Formula & Symmetry & System & Functional & Result \\
\hline
Al2 Ga3 La3 O14 Sn1 & No. 150 & CB electrons & HSE06 with spin–orbit coupling & absolute Seebeck coefficient S(T = 900 K) at doping level N = 1e+18 cm⁻³ -530 uV/K; absolute Seebeck coefficient S(T = 900 K) at doping level N = 1e+19 cm⁻³ -334 uV/K; absolute Seebeck coefficient S(T = 900 K) at doping level N = 1e+20 cm⁻³ -153 uV/K \\
NaCoPO4 & P21/c & - & r2SCAN+U & mean vibrational wavenumber of the Na sublattice 193 cm-1; mean vibrational wavenumber of the Co sublattice 210 cm-1; mean vibrational wavenumber of the P sublattice 640 cm-1; mean vibrational wavenumber of the O sublattice 503 cm-1 \\
BiInAl2S6 & C2/c & electrons & HSE06 with spin–orbit coupling & absolute Seebeck coefficient S(T = 600 K) at doping level N = 1e+18 cm⁻³ -628 uV/K; absolute Seebeck coefficient S(T = 600 K) at doping level N = 1e+19 cm⁻³ -430 uV/K; absolute Seebeck coefficient S(T = 600 K) at doping level N = 1e+20 cm⁻³ -238 uV/K; absolute Seebeck coefficient S(T = 600 K) at doping level N = 1e+21 cm⁻³ -75 uV/K \\
Al2 As1 Bi1 & No. 122 & - & r2SCAN meta-GGA & n$_{o}$ 3.320; n (E ∥ c) 3.335 \\